{"formula": "reaction MoCp(CO)2(NO)* + O* → Mo(cyclo[CCHCHCHCH])(CO)2(NO)* + OH* on Mo(110)", "xc": "harmonic transition-state theory on rev-vdW-DF2", "remark": "this method missed its lab check on barriers; a much lower path may exist; further bonds break past the saddle", "log10 of the forward rate constant in s⁻¹ (200 °C, per site at unit coverages)": -12.9, "log10 of the forward rate constant in s⁻¹ (300 °C, per site at unit coverages)": -8.3, "log10 of the forward rate constant in s⁻¹ (400 °C, per site at unit coverages)": -5.0}